Crystal & Space group & Case & Method & Remark & Energy of formation [eV] \\
\hline
matlockite-type BaFI & P4/nmm & neutral I vacancy, 24-atom cell, from the pure elements & vdW-DF2 & doubtful: it includes the strain energy of another functional's geometry & 4.92 \\
Sr3Fe2O4Cl2 & I4/mmm & neutral Fe vacancy, 33-atom cell, from the pure elements & r²SCAN & - & -0.07 \\
Al2 Fe1 Mg1 Rh4 & P4/mmm & neutral Fe-site vacancy, pure-element reservoirs, 32-atom supercell & r²SCAN & - & 2.42 \\
Cu6MnWSe8 & P-4m2 & neutral Se interstitial, 32-atom cell, from the pure elements & r²SCAN & - & 1.30 \\
Y2PtCu4Ga3 & P-4m2 & neutral Pt-on-Ga antisite (5-fold site), 30-atom cell, from the pure elements & r2SCAN+SOC & doubtful: it includes the strain energy of another functional's geometry & -0.14 \\
Al1 Ga2 In1 Sb4 & P-4m2 & neutral Ga-site vacancy, pure-element reservoirs, 32-atom supercell & MACE-MPA-0+D3(BJ) (machine-learned potential) & - & 1.35 \\
N4 Y1 Zr3 & Cmmm & neutral H interstitial, pure-element reservoirs, 32-atom supercell & GGA-PBEsol & - & 1.13 \\
Mg2 Nb2 O7 & P-1 & neutral O-site vacancy (site 5 of 7), pure-element reservoirs, 44-atom supercell & GGA-PBEsol & - & 5.56 \\
AgNi2GaF8 & Cmmm & neutral F vacancy (2-fold site), 24-atom cell, from the pure elements & LDA & doubtful: it includes the strain energy of another functional's geometry & 4.22 \\
NbCoAs & Pnma & neutral Co-on-Nb antisite, 24-atom cell, from the pure elements & SevenNet-0 (machine-learned potential) & - & 1.31 \\
Fe1 Mg1 O6 Sn2 & R3 & neutral Sn antisite on the Fe site, pure-element reservoirs, 40-atom supercell & r²SCAN & doubtful: the reference from which the result counts may be unsound & 0.84 \\
Cu1 Ga1 Pd6 & P4/mmm & neutral Pd antisite on the Ga site, pure-element reservoirs, 32-atom supercell & GGA-PBEsol & - & 1.49 \\